First-principles data

HSEsol run on B2 PdAl (Pm-3m) finished: mean atomic volume = 13.9 Å^3/atom
optPBE-vdW run on Sn3Ge2SiN8 (R3m), at 6 GPa finished: mean atomic volume = 11.3 Å^3/atom
DFT-r2SCAN run on Y5Mg intermetallic (P-6m2), with the lattice vectors of Ca5Mg finished: electronic density of states near the Fermi level (within about 0.2 eV) = 2.081 states/eV per atom, direction-averaged Drude plasma frequency = 2.019 eV, in-plane Drude plasma frequency = 2.104 eV, c-axis unscreened plasma energy = 1.839 eV, ρ0λ averaged over transport directions = 24.37 10⁻¹⁶ Ω m², product of resistivity and electron mean free path in the ab plane = 23.11 10⁻¹⁶ Ω m²
r2SCANh run on RbNbSe3 (Cmc21) finished: calculated minimum direct band gap = 0.536 eV
DFT-PBEsol run on Bi3SbO2S4 (Cm) finished: orientationally averaged effective hole mass (harmonic average) = 0.518 m_0, polycrystalline shear modulus in the Voigt-Reuss-Hill approximation = 23.61 GPa, E_VRH = 61.14 GPa, Poisson's ratio (Voigt–Reuss–Hill average) = 0.295, vL (polycrystal) = 3.418 km s⁻¹
HSE06+D3(BJ) run on SiGeS4 (I41/a) finished: calculated minimum direct band gap = 2.595 eV
DFT-HSE06 run on Pd5Ag4 intermetallic (I4/mmm) finished: electronic density of states near the Fermi level (within about 0.4 eV) = 0.373 states/eV per atom
DFT-HSE06 run on zinc-blende magnesium selenide, (110) biaxial strain, ε = -0.75% finished: calculated band gap Eg = 3.65 eV [measured: unstrained MgSe (zincblende, F-43m): band gap = 4.0 eV]